DFT results

| Crystal | Symmetry | Method | Result | lab value |
|---|---|---|---|---|
| CdAl4TcS8 | #160 | r2SCAN+rVV10 | ρ 3.68 g/cm^3; atomisation energy per atom 4.43 eV per atom | - |
| Fe2O3 | R3m | r2SCAN+U | ρ 4.95 g/cm^3; formation energy with respect to competing phases 110 meV atom⁻¹ | Fe2O3 (hematite, R-3c): density = 5.27 g/cm³ (initial density before shock) |